## Ga3AlP3As (Cm), +1% biaxial strain in the (001) plane
PBE results
electron effective mass m*: 0.11 m₀